According to r2SCAN+rVV10, one S atom on free-standing monolayer h-BN with a vacancy cluster of one B and its three nearest neighbours (TS geometry for crossing the membrane) (remark: bonds of the sheet break open) has a total m_spin of 0.00 Bohr magnetons.
According to HSE06 on r2SCAN geometries, a Zn atom (bonded to 5 O; 3.86 Å from the defect) at interstitial H (charge -1; as a hydroxyl; nearest metals Zn at 2.4 Å, Zn at 2.5 Å, Zn at 2.5 Å, Zn at 2.8 Å and Zn at 3.1 Å) in amorphous Ga-Zn oxide (Ga:Zn = 1:5) (remark: such values missed their lab check; a learned potential made the glass; it may ionize in a larger cell; metals trap two of the electrons, and in HSE06 such forms are almost never as stable as charge +1) has a ⁶⁷Zn NQCC (C_Q) of -26.2 MHz.
At the transition-state theory with Eckart tunneling on PBE0-D3(BJ)//ωB97X-D3(BJ) level, the gas-phase abstraction Rh(EtCp)(cod) + H → Rh(cyclo[C(CH2CH2)CHCHCHCH])(cod) + H2 (cod: 1,5-cyclooctadiene) (remark: not checked against measurements) shows a log₁₀ of the rate coefficient in cm³ molecule⁻¹ s⁻¹ at 100 °C in the high-pressure limit of -14.3, a log₁₀ of the rate coefficient in cm³ molecule⁻¹ s⁻¹ at 200 °C in the high-pressure limit of -13.6, a log₁₀ of the rate coefficient in cm³ molecule⁻¹ s⁻¹ at 300 °C in the high-pressure limit of -13.1 and a log₁₀ of the rate coefficient in cm³ molecule⁻¹ s⁻¹ at 400 °C in the high-pressure limit of -12.7.
According to DFT-PBEsol, S at the (202̄1)[12̄10] symmetric tilt grain boundary of hcp Ru (0.72 nm² per solute atom) (remark: the same calculation in r2SCAN missed its lab check) has a minimum segregation energy over all sites, relative to a substitutional site in bulk Ru (negative if bound) of -1.59 eV.
At the DFT-PBEsol level, the Σ3 (111)[11̄0] symmetric tilt CSL boundary in CsCl-type RhAl with Rh substituted by Cr (0.61 nm² per solute atom) (remark: not checked against measurements) shows a segregation energy at the most stable site, relative to a substitutional site in bulk RhAl (negative = favorable segregation) of -0.28 eV.
According to hybrid DFT (HSE06), a defect pair of a nitrogen dopant on an oxygen site and a zirconium dopant on a hafnium site in o-HfO₂ in Pca2₁ (charge 0, spin 1/2, on the O site with 3 Hf at a mean 2.10 Å, about C1 symmetry, nucleus: O with 4 Hf at 2.12 to 2.26 Å, 2.8 Å from the atom with the most spin) (remark: the electron may be partly the host's own) has a ¹⁷O A-tensor eigenvalue of smallest magnitude of -4.49 MHz, an oxygen-17 hyperfine interaction tensor eigenvalue with the middle absolute value of -4.54 MHz, a largest-magnitude principal value of the ¹⁷O hyperfine tensor of -17.2 MHz and a core correction A_1c to the ¹⁷O Fermi-contact hyperfine coupling of 3.22 MHz.
According to PBEsol on HSE06 geometries, a vacancy of Ge next to a vacancy of O in α-quartz GeO2 in P3121 (charge +1, spin 1/2, about C1 symmetry) has a total spin population on the Ge atoms of 0.00 electrons and a total spin population on the O atoms of 1.00 electrons.
At the DFT (r2SCAN) level, a Zn atom (bonded to 4 O; to 5 O without the defect; 2.46 Å from the defect) at an O vacancy holding one H (charge +1; as H on metal; the missing O was bonded to 2 Ga and 2 Zn; nearest metals Ga at 1.8 Å, Ga at 1.9 Å, Zn at 2.5 Å, Zn at 2.7 Å and Zn at 3.3 Å) in amorphous In-Ga-Zn oxide (In:Ga:Zn = 1:1:4) (remark: not checked against measurements; a learned potential made the glass; includes a lasting rearrangement of the glass; without the cell's charged background, about 0.2 eV higher per unit of positive charge; with the core hole its sign may differ) shows a Zn 1s XPS binding energy shift (initial-state approximation) referenced to the mean of all Zn sites in the defect-free film of 0.10 eV and an initial-state ΔBE(Zn 1s) vs. the same atom without the defect of 0.18 eV.
At the DFT (r2SCAN) level, C_Ga at the Ga core of the vacancy-type Frank partial dislocation in GaAs in F4̄3m (1/3⟨111⟩ partial dislocation, line along ⟨110⟩, fault in the (111) plane, core configuration of lowest energy found, periodic images of the defect 16.0 Å apart along the line) (remark: not checked against measurements) shows an ε(+1/0) − E_VBM in the bulk of 0.85 eV.
At the hybrid DFT (HSE06) level, a cobalt dopant on a hafnium site in ordered Hf₀.₅Zr₀.₅O₂ in Pc (polar orthorhombic phase, Hf and Zr in alternate (001) planes, charge 0, spin 5/2, about C1 symmetry, nucleus: Hf with 7 O at 2.01 to 2.35 Å, 3.97 Å from the atom with the most spin) (remark: hardly checked against measurements for such a metal; a lower, rearranged state exists; the isotropic part lacks core polarization) shows an A_iso(¹⁷⁷Hf) of -2.29 MHz and a ¹⁷⁷Hf dipolar HFC A_dip (A∥ = A_iso + 2A_dip) of -0.04 MHz.
At the RPBE//rev-vdW-DF2 level, the reaction HI* → H* + I* on Ni/Si-terminated NiSi(111) precovered with 6.0 I per nm² (1.16 nm² surface supercell) (remark: not checked against measurements; an adsorbed state may be short-lived; the surface itself rearranges; the layer rearranges into a higher form than its reference, and a lower one may exist) shows a reaction energy with each species adsorbed separately of 0.25 eV.
At the HSE06 on r2SCAN geometries level, an O atom (bonded to 3 Zn; to 4 Zn without the defect; 3.20 Å from the defect) at an O vacancy holding one H (charge +1; as H on metal; the missing O was bonded to 4 Zn; nearest metals Zn at 1.9 Å, Zn at 2.0 Å, Zn at 2.1 Å, Zn at 2.1 Å and Zn at 3.5 Å) in amorphous In-Zn oxide (In:Zn = 1:5) (remark: such values missed their lab check; a learned potential made the glass) shows a C_Q(¹⁷O) of 4.69 MHz.
At the HSE06 on r2SCAN geometries level, brittle cleavage parallel to the (110) crystallographic plane of SrO in Fm3̄m (stepped fracture surface, lateral cell size 5.16 Å by 7.30 Å) (remark: not checked against measurements) shows a relaxed cleavage energy (sum over both faces, most stable structure found in r2SCAN) of 1.78 J/m².
According to hybrid DFT (HSE06), the F-decorated V_O near the interface between the (001) face of monoclinic HfO₂ and amorphous SiO₂ (0.8 Å inside the m-HfO₂ layer, measured from interface 2) (remark: one site in one model; shallow levels aren't counted; includes a wider rearrangement of the stack) has a lowest-formation-energy charge state at the VBM of monoclinic HfO₂ of 1 e and a lowest-formation-energy charge state for E_F at the conduction band edge of m-HfO₂ of -1 e.
According to LAK on r2SCAN geometries, an O atom (of a hydroxyl; neighbours Zn at 2.06 Å (which has 4 O), In at 2.08 Å (5 O), Zn at 2.26 Å (5 O); H at 1.039 Å; 1.04 Å from the defect) at an O vacancy holding two H (charge +2; as one H on metal and a hydroxyl; the missing O was bonded to 3 In and 1 Zn; nearest metals In at 2.0 Å, Zn at 2.3 Å, In at 2.4 Å, In at 2.8 Å and Zn at 2.8 Å) in In-Ga-Zn oxide (amorphous, 2:1:3 metal atomic ratio) (remark: such values missed their lab check; a learned potential made the glass) has a C_Q(¹⁷O) of 3.63 MHz and an electric field gradient asymmetry parameter of 0.52.
According to rev-vdW-DF2, the reaction CoCp(CO)2* → Co(CO)2* + (Cp)* on Si-terminated CoSi2(111) precovered with 16.1 Si per nm² (1.49 nm² surface supercell) (remark: this method missed its lab check on clean surfaces' barriers; DFT didn't follow the whole path) has a forward activation barrier from the adsorbed reactant of 0.36 eV and an E_a,app (from the gas-phase reactant) of -0.50 eV.
At the r2SCAN on HSE06 geometries level, Ca on Zr's site next to N on O's site in monoclinic ZrO2 in P21/c (charge +2, spin 1/2, on the O site with 3 Zr at a mean 2.09 Å, about C1 symmetry, nucleus: O with 4 Zr at 2.11 to 2.29 Å, 2.56 Å from the atom with the most spin) (remark: in a test radical the isotropic part was over 25% off the all-electron value) shows a ¹⁷O Fermi contact term of -9.89 MHz and a ¹⁷O anisotropic hfi parameter (A∥ − a)/2 of -3.11 MHz.
According to harmonic transition-state theory on RPBE//rev-vdW-DF2, the reaction Hf(cyclo[CCHCHCHCH])Cl3* → HfCl3* + cyclo[CCHCHCHCH]* on Si-terminated HfSi(210) (axes b < c < a) (remark: an adsorbate's ring lies on the surface, and has nearly left its metal; the saddle has no imaginary mode on a rigid slab) has a log10(k_1/s⁻¹), forward step, T = 200 °C of 11.8, a log10(k_1/s⁻¹), forward step, T = 300 °C of 12.0 and a log10(k_1/s⁻¹), forward step, T = 400 °C of 12.1.
According to rev-vdW-DF2, the cyclic adsorbate CCHCHCHCH on the Si termination of hexagonal MoSi₂(101̄1) (remark: this method missed its lab check) has a formation energy w.r.t. CH₄(g) + H₂(g) of 5.20 eV.
According to rev-vdW-DF2, an ordered monolayer of the amine C4H11N (R-NH2 → RNH2*, R = butyl) on bare rutile TiO2(110) (3.49 molecules per nm², 2 per cell) (remark: this kind of calculation missed its lab check; sensitive to the slab's thickness; such changes were mostly too negative) has a work function shift relative to the uncoated surface, from the vacuum potential step in the absence of band bending of -2.07 eV.
According to hybrid DFT (HSE06), a defect pair of a silver dopant on a zinc site and a missing zinc atom in B4 ZnO (charge 0, spin 1/2, about Cs symmetry, nucleus: O with 3 Zn at 2.01 Å, with the most spin) has a ¹⁷O A-tensor eigenvalue of smallest magnitude of 72.6 MHz, an oxygen-17 hyperfine interaction tensor eigenvalue with the middle absolute value of 72.6 MHz, a largest-magnitude principal value of the ¹⁷O hyperfine tensor of -312 MHz and a core correction A_1c to the ¹⁷O Fermi-contact hyperfine coupling of 110 MHz.
According to PBEsol on HSE06 geometries, a defect pair of a vanadium dopant on a silicon site and a missing carbon atom in 4H-SiC (4H polytype, charge -2, spin 1/2, on the hexagonal site of C and the quasi-cubic site of Si, about Cs symmetry, nucleus: Si with 3 C at 1.92 to 1.96 Å and 1 V at 2.58 Å, 2.58 Å from the atom with the most spin, mean of 2 alike) (remark: the isotropic part lacks core polarization) has a Fermi-contact hyperfine coupling a for silicon-29 of 48.1 MHz and a b(²⁹Si) (A∥ = a + 2b) of 2.55 MHz.
According to r2SCAN+rVV10, the etch step (*N)SiF3 + H(g) → *N• + SiHF3(g) (H• breaking the last Si-N back bond, from the Si side; once the site has reacted with 2 HF) on β-Si₃N₄(0001) with F and NH coverages of 6.0 and 6.0 nm⁻² (1.50 nm² supercell) has a change in outward dipole moment per cell from the initial surface to the transition state of -0.39 e Å and a change in supercell dipole along the outward surface normal, from the pre-reaction surface to the post-reaction surface free of gaseous products of 0.16 e Å.
At the rev-vdW-DF2 with HSE06 band edges level, a rhodium dopant on a scandium site in cubic Sc₂O₃ in Ia3̄ (8a site, 6-fold coordinated by O, average neighbour distance 2.12 Å, with elemental reservoirs) (remark: not checked against measurements) shows a formation energy for E_F in the middle of the band gap of 7.61 eV and a most stable charge state with the Fermi level at midgap of 0.00 e.